First-principles data

At the PBE+D3 level, YbAgGe [P-62m] shows a stiffness matrix element C33 of 106 GPa, a stiffness matrix element C44 of 56.6 GPa and a stiffness matrix element C66 of 34.5 GPa. In the lab, it shows a C33 of 39.7 GPa (ZrNiAl type, single crystal, 4.2 K, ultrasonic phase comparison), a C44 of 34.4 GPa (single crystal, 4.2 K, zero magnetic field, ultrasonic phase comparison) and a C66 of 25 GPa (hexagonal, single crystal, 4.2 K, zero field, ultrasonic phase comparison).